Cl-modified Cu(111) (4.6 Cl nm⁻² added to the bare surface), recoil ejection of CuCl from the surface, kick along the outward normal to the group CuCl as a whole with ligands that it shared with its neighbours, which has 9 Cu-Cu and 2 Cl-Cu bonds to the surface and whose Cu lies 1.82 Å below the highest atom, 0.66 nm² cell at 0 K by r2SCAN → mean length of its Cu-Cu bonds to the surface (before the kick) 2.53 Å, mean length of its Cl-Cu bonds to the surface (before the kick) 2.38 Å, Cu-Cl bond length within the group (before the kick) 2.36 Å, Σq_Bader of the group before the kick -0.38 e, Bader effective charge of the struck copper atom before momentum transfer 0.14 e, mean Bader charge on the bonded Cu neighbors before the kick 0.07 e